⅔ H + ⅓ F on Si(111) at −3% strain by GGA-PBEsol -> grafting energy -0.283 eV per site
Si(111) with mixed Br/Cl/NC termination (1/3 ML each) by GGA-PBEsol -> grafting energy -0.540 eV per site
CN-terminated Si-face 3C-SiC(111) under +2.5% strain by LDA -> grafting energy 0.149 eV per site, ionisation potential 10.6 eV, electron affinity 9.44 eV
diamond (111) with mixed Cl/F/H termination (1/3 ML each) under +2.5% strain by GGA-PBEsol -> grafting energy 0.805 eV per site